At the PW91 level, Mn6ZnGeC2 [P4/mmm] (+4.5% shear strain between [100] and [001]) shows a magnetic moment of 0.91 μB/atom.

At the AM05 level, orthorhombic CdPb2SSe2 [Immm] shows a volume of 26.2 Å³/atom.

According to PW91, rhombohedral In3N7Sc4 [R3m] has a theoretical smallest direct gap of 1.410 eV.

According to PBEsol, hexagonal Ag6AsN [P-6m2] has a theoretical band gap of 0.00 eV.